Calculated properties

compound; symmetry; functional; volume, as a learned potential alone relaxes it [Å³ per atom]; formation energy, as a learned potential alone relaxes it [eV per atom]; energy above rivals, as a learned potential alone relaxes it [meV per atom]
CsPd3Bi4; #166; a learned potential, which relaxed it where DFT didn't; 31.14; -0.260; 91
LiNbAl2; #123; a learned potential, which relaxed it where DFT didn't; 15.34; -0.255; 64
La2MgSb2Te3; #139; a learned potential, which relaxed it where DFT didn't; 29.59; -1.325; 48
Sc3NiBe3Si2; P-62m; a learned potential, which relaxed it where DFT didn't; 14.22; -0.522; 70
BaAg3Bi2; P6/mmm; a learned potential, which relaxed it where DFT didn't; 27.08; -0.142; 254
RuPdBeAl; #216; a learned potential, which relaxed it where DFT didn't; 12.11; -0.626; 75
Ca2Be3SiAs2; #156; a learned potential, which relaxed it where DFT didn't; 17.98; -0.592; 90
LaPd7B2; P-6m2; a learned potential, which relaxed it where DFT didn't; 17.83; -0.242; 282
LaPt6B3; #187; a learned potential, which relaxed it where DFT didn't; 15.63; -0.482; 80
Ti3NiBe3Si2; #189; a learned potential, which relaxed it where DFT didn't; 12.31; -0.490; 60
MgZnMo3N5; #186; a learned potential, which relaxed it where DFT didn't; 9.68; -0.555; 56
SrNi2BP; I4mm; a learned potential, which relaxed it where DFT didn't; 15.22; -0.515; 183
Li2RhPdH; #129; a learned potential, which relaxed it where DFT didn't; 10.55; -0.207; 146
PtBeSi; #129; a learned potential, which relaxed it where DFT didn't; 12.60; -0.414; 130
NbMo2C; I4/mmm; the learned potential PET-MAD, at its own relaxed structure and not DFT's; 13.97; -0.259; 76
LaBiO2Te4; #38; a learned potential, which relaxed it where DFT didn't; 25.64; -1.198; 183
TlSr3BiO6; #167; a learned potential, which relaxed it where DFT didn't; 16.04; -2.110; 98
RbRh4P3; #123; a learned potential, which relaxed it where DFT didn't; 17.67; -0.683; 60